First-principles data

r²SCAN with HSE06 band edges run on YSi/ZnSe(110) Schottky contact (remark: this method failed a lab check: a barrier's change between two contacts on one III–V crystal; this method failed a lab check: a barrier's change between two nitrides or other such compounds on Si or Ge) finished: Schottky barrier to the conduction band = 0.119 eV, Schottky barrier to the valence band = 2.17 eV
r²SCAN+rVV10 with HSE06 band edges run on monolayer TiS3 on NbS2 (remark: this method failed a lab check: a barrier's change between two contacts, against spectra) finished: Schottky barrier to the conduction band = 0.943 eV, Schottky barrier to the valence band = 0.172 eV
r²SCAN+rVV10 with HSE06 band edges run on RuO2(101) contact on AlAs(100) (remark: this method failed a lab check: a barrier's change between two metals on one substrate) finished: Schottky barrier to the conduction band = 1.15 eV, Schottky barrier to the valence band = 0.827 eV
r²SCAN+rVV10 with HSE06 band edges run on NbSe2/ML WSe2 contact (remark: this method failed a lab check: a barrier's change between two contacts, against spectra) finished: Schottky barrier to the conduction band = 1.83 eV, Schottky barrier to the valence band = -0.0834 eV
r²SCAN+rVV10 with HSE06 band edges run on Ta(110) contact on hexagonal BN(0001) (remark: this method failed a lab check: a barrier's change between two metals on one substrate) finished: Schottky barrier to the conduction band = 2.37 eV, Schottky barrier to the valence band = 3.14 eV
r²SCAN+rVV10 with HSE06 band edges run on Td-WTe2/ML PtSe2 contact (remark: this method failed a lab check: a barrier's change between two contacts, against spectra) finished: Schottky barrier to the conduction band = 0.758 eV, Schottky barrier to the valence band = 0.984 eV
r²SCAN+rVV10 with HSE06 band edges run on MnPt(110) contact on SrV2O6(100) (remark: this method failed a lab check: a barrier's change between two metals on one substrate) finished: Schottky barrier to the conduction band = 0.580 eV, Schottky barrier to the valence band = 3.63 eV
r²SCAN+rVV10 with HSE06 band edges run on LaZn(111) contact on tetragonal GeO2(101) (remark: this method failed a lab check: a barrier's change between two metals on one substrate) finished: Schottky barrier to the conduction band = -0.182 eV, Schottky barrier to the valence band = 3.93 eV